{"compound": "KMnBr3", "space_group": "Pnma", "method": "r²SCAN+U+rVV10", "energy of formation [eV/atom]": -1.57}